DFT results

[optB88-vdW//r2SCAN+rVV10] amorphous SiO2 surface with an OH density of 4.1 nm⁻², RuO4 adsorbed on a full inhibitor layer of 1,2,4-triazole (bound by triazole + OH* → C2H2N3* + H2O; 3.4 per nm²), less one molecule per cell,, simulation cell cross-section 1.45 nm² (remark: not checked against measurements; one patch of a glass that a learned potential made; the slab has a lower form): adsorption energy for molecular (undissociated) adsorption, negative if favourable = -0.57 eV
[r2SCAN + Landauer transport] C interstitial at the asymmetric Σ27 (1 -4 1)/(-11 -4 5) grain boundary in bcc W (θ = 35.4°), MLIP stability rank 41/77 (rank 1 most stable), solute coverage 0.78 atoms/nm² (remark: this method missed its lab check on pure metals' clean boundaries): RA_doped − RA_clean = 0.109 fΩ m², Sharvin-corrected specific resistance = 1.56 fΩ m², electron reflection coefficient R (mean), (1 -4 1) side incidence = 57.7 %, electron reflection coefficient R (mean), (-11 -4 5) side incidence = 56.7 %, Landauer conductance per unit cross-sectional area = 0.3665 ×10¹⁵ S/m²
[PBEsol on HSE06 geometries] HZO (Pc), C-vacancy pair (C(O)–V(O)), polar orthorhombic phase, Hf and Zr in alternate (001) planes, charge +1, spin 1/2, on the O site with 2 Hf and 2 Zr at a mean 2.19 Å and the O site with 2 Hf and 2 Zr at a mean 2.19 Å, about C1 symmetry, nucleus: Zr with 6 O at 2.06 to 2.37 Å and 1 C at 2.45 Å, 2.45 Å from the atom with the most spin (remark: this charge is never the stable one; the isotropic part is numerically unsure by about 3 MHz; the isotropic part lacks core polarization): a_iso(⁹¹Zr) = -13.5 MHz
[transition-state theory with Eckart tunneling on ωB97M-V//ωB97X-D3(BJ)] gas-phase reaction CH3CH2OH + SiCl(OSiH3)3 → HCl + Si(OSiH3)3(OCH2CH3), second reactant: a molecular model of a chloride; surface modeled: silica (remark: not checked against measurements): log₁₀ of the second-order rate constant (cm³ molecule⁻¹ s⁻¹) in the infinite-pressure limit at 100 °C = -23.7, log₁₀ of the second-order rate constant (cm³ molecule⁻¹ s⁻¹) in the infinite-pressure limit at 200 °C = -22.3, log₁₀ of the second-order rate constant (cm³ molecule⁻¹ s⁻¹) in the infinite-pressure limit at 300 °C = -21.3, log₁₀ of the second-order rate constant (cm³ molecule⁻¹ s⁻¹) in the infinite-pressure limit at 400 °C = -20.5
[r2SCAN+rVV10] Sc-substituted m-phase ZrO2 (P21/c) with a Sc cation fraction of 6.25% and a compensating O-vacancy fraction of 1.56%, in-plane cell vectors of the polar phase's (001) plane scaled by +1% biaxial strain, own orientation of lowest energy, one special quasi-random Zr30Sc2O63 cell: Sc effective coordination number = 6.2, mean bond length of scandium atoms = 2.137 angstrom, Zr effective coordination number = 6.7, mean bond length of zirconium atoms = 2.146 angstrom, O effective coordination number = 3.4, mean bond length of oxygen atoms = 2.146 angstrom
[r2SCAN+rVV10] a 6-atom Ti cluster on Al(111), lowest form found, unreacted with the surface (remark: this method missed its lab check; a larger cell may hold a lower, longer shape; rests on an intact structure that is metastable against reacting with the surface; the program warned about an electronic state): E_b = [n E_adatom/slab − E_cluster/slab − (n − 1) E_slab]/n = 0.96 eV, detachment energy of one atom to an isolated adatom = 1.20 eV, formation energy per atom relative to the bulk metal = 0.96 eV, average binding energy per atom of the supported cluster, free-atom reference (positive = bound) = 3.91 eV, fragmentation energy into adsorbed clusters of 4 and 2 atoms = 1.42 eV, fragmentation energy into adsorbed clusters of 3 and 3 atoms = 0.71 eV
[hybrid DFT (HSE06)] yttrium iridium germanide YIrGe (Pnma), DFT-r2SCAN optimised structure, b_0 < a_0 < c_0: Sharvin conductance per unit area through the (001) plane = 0.182 ×10¹⁵ S/m², Sharvin conductance per unit area through the (100) plane = 0.165 ×10¹⁵ S/m², Sharvin conductance per unit area through the (010) plane = 0.220 ×10¹⁵ S/m², Sharvin conductance per unit area through the (110) plane = 0.205 ×10¹⁵ S/m², Sharvin conductance per unit area through the (101) plane = 0.178 ×10¹⁵ S/m², Sharvin conductance per unit area through the (011) plane = 0.226 ×10¹⁵ S/m²
[RPBE//rev-vdW-DF2] MoBr4* + SiCl3* → MoBr3* + SiBrCl3* on Mo3Si(110) (Si termination) (remark: this method puts whole depositions too far uphill; an adsorbed state has a lower form, perhaps behind a barrier): surface reaction energy ΔE, each adsorbate in its own cell = 0.54 eV